First-principles data

formula & case & theory & remark & quadrupole coupling C_Q of ⁷¹Ga [MHz] \\
\hline
InGaZnO₄ in the amorphous phase & Ga atom (bonded to 6 O; 3.79 Å from the defect) at interstitial H (charge +1; as a hydroxyl; nearest metals Ga at 2.4 Å, Zn at 2.4 Å, Zn at 2.5 Å, Zn at 2.8 Å and Ga at 2.9 Å) & HSE06 on r²SCAN geometries & such values missed their lab check; a learned potential made the glass & 12.3 \\